1. TlRuSbO6 (P312): r2SCAN shortest Ru–O bond length 1.98 Å, shortest Sb–O bond length 2.00 Å, shortest Tl–O bond length 2.32 Å
2. La8Al2Si (C2/m): r2SCAN shortest La–Si bond length 3.02 Å, shortest La–Al bond length 3.28 Å
3. RbNa2Fe3(P2O7)2Cl (C2/c): r²SCAN+U shortest P–O bond length 1.51 Å, shortest Fe–O bond length 1.96 Å, shortest Na–O bond length 2.33 Å, shortest Fe–Cl bond length 2.49 Å, shortest Rb–O bond length 3.14 Å
4. CsNaHfS3 (Cmcm): r²SCAN+rVV10 shortest Hf–S bond length 2.32 Å, shortest Na–S bond length 2.69 Å, shortest Cs–S bond length 3.52 Å
5. Sr4P2Te (Fd-3m): r²SCAN+rVV10 shortest Sr–P bond length 3.04 Å, shortest Sr–Te bond length 3.22 Å
6. AlSe (P63mc): r²SCAN+rVV10 shortest Al–Se bond length 2.45 Å
7. LaRh2Al2 (I4/mmm): r2SCAN shortest Rh–Al bond length 2.45 Å, shortest La–Rh bond length 3.26 Å
8. La2Pd3Al9 (Cmcm): r2SCAN shortest Pd–Al bond length 2.63 Å, shortest La–Al bond length 3.11 Å